Crystal & Space group & Theory & Result \\
\hline
Ca2 Ni2 Zn1 & Immm & r²SCAN & reflectance (450 nm) 54 %; reflectance (550 nm) 52 %; reflectance (633 nm) 53 %; reflectance (650 nm) 54 % \\
Ca2LaAlO & P4/mmm & r²SCAN & electrons per atom (filled shells, La 5d) 2.2; band centre from the Fermi level (filled shells, La 5d) -2.10 eV; electrons per atom (filled shells, La 4f) 0.1; band centre from the Fermi level (filled shells, La 4f) -2.72 eV; electrons per atom (filled shells, Al 3p) 3.0; band centre from the Fermi level (filled shells, Al 3p) -1.23 eV \\